[SevenNet-l3i5 (machine-learned potential)] Ba3GaO4F in I4/mcm: K0 = 74 GPa